Simulation summary

AuPd4Nb5 (P4/mmm); GAM (remark: doubtful: it includes the strain energy of another functional's geometry); enthalpy of formation: -0.1 eV per atom
InCdAg3Au4 (Cm); HSE06 hybrid DFT; enthalpy of formation: -0.1 eV per atom
InCuNi2 (I-4m2); r2SCAN meta-GGA; enthalpy of formation: 0.0 eV per atom
Mn6PdFe2 (C2/m); r2SCAN meta-GGA (remark: not the ground state; doubtful); enthalpy of formation: 0.0 eV per atom
Sr2N2Cl (C2/c); DFT-LDA (remark: doubtful: it includes the strain energy of another functional's geometry); enthalpy of formation: -1.7 eV per atom
Ti6Al2O (P-3m1); GAM (remark: doubtful: it includes the strain energy of another functional's geometry); enthalpy of formation: -0.7 eV per atom
pyrochlore Sc2Si2O7; vdW-DF (remark: doubtful: it includes the strain energy of another functional's geometry); enthalpy of formation: -3.3 eV per atom
Bi2Rh2Sr (P2_1/m); HSE06 hybrid DFT (remark: doubtful: it includes the strain energy of another functional's geometry); enthalpy of formation: -0.6 eV per atom
Sn2Si5C4Ge3 (Cm); DFT (PBEsol); enthalpy of formation: 0.3 eV per atom
Ru3Pd4 (C2/m); DFT (PBEsol); enthalpy of formation: 0.1 eV per atom
Mg6IrZn (I4/mmm); SCAN (remark: doubtful: it includes the strain energy of another functional's geometry); enthalpy of formation: -0.2 eV per atom
SnTiS3Se (Imm2); optB88-vdW (remark: doubtful: it includes the strain energy of another functional's geometry); enthalpy of formation: -0.9 eV per atom
GaPdLa2 (P4/mmm); PET-OMat-S (machine-learned potential); enthalpy of formation: -0.6 eV per atom
Zr3HfS8 (R-3m); DFT-LDA; enthalpy of formation: -1.8 eV per atom
PbSnCd2As2Sb2 (P1); PET-OMat-S (machine-learned potential); enthalpy of formation: 0.0 eV per atom
Pt2Ni6La4SiGe7 (I-42m); DFT (PBEsol); enthalpy of formation: -0.8 eV per atom
Cd2HgO3 (Cc); r2SCAN+D3(BJ); enthalpy of formation: -1.0 eV per atom
Sr2Cu2Zn (Immm); DFT (PBEsol); enthalpy of formation: -0.1 eV per atom
SrMg2Rh2 (I4/mmm); SevenNet-0 (machine-learned potential); enthalpy of formation: -0.3 eV per atom
YGeBi (Cmcm); DFT (PBEsol); enthalpy of formation: -0.7 eV per atom
Pb4CdS3Se2 (R3m); HSE06 hybrid DFT; enthalpy of formation: -0.6 eV per atom
GaW3 (Pm-3n); DFT-LDA (remark: doubtful: it includes the strain energy of another functional's geometry); enthalpy of formation: 0.0 eV per atom
Sc5BiTe4 (Immm); SevenNet-l3i5 (machine-learned potential); enthalpy of formation: -1.1 eV per atom
Y3Sb2Te (P-3m1); DFT (PBEsol); enthalpy of formation: -1.3 eV per atom
V4ZnAlC2 (P-6m2); BEEF-vdW (remark: doubtful: it includes the strain energy of another functional's geometry); enthalpy of formation: -0.5 eV per atom
Ni2SrP2 (I4/mmm); r2SCAN-L (remark: doubtful: it includes the strain energy of another functional's geometry); enthalpy of formation: -0.8 eV per atom
RhKCs2F6 (Fm-3m); HSE06 hybrid DFT; enthalpy of formation: -2.6 eV per atom
Rh3W (P6_3/mmc); PET-OMAD-S (machine-learned potential); enthalpy of formation: -0.3 eV per atom
Mn4Pd3Co2 (C2/m); MACE-MPA-0 (machine-learned potential); enthalpy of formation: 0.0 eV per atom
Hf2ZrSnS8 (C2/m); BEEF-vdW (remark: doubtful: it includes the strain energy of another functional's geometry); enthalpy of formation: -1.3 eV per atom
YGaI4 (C2/m), sheet, 1 layer; rVV10; enthalpy of formation: -1.3 eV per atom
Zr6MnInBi (P-6); r2SCAN meta-GGA; enthalpy of formation: -0.3 eV per atom